Calculated properties

* ZrNbO4F (Cc): r2SCAN enthalpy of formation -3.27 eV atom⁻¹
* chalcopyrite MgSnAs2 (I-42d): r2SCANh enthalpy of formation -0.43 eV atom⁻¹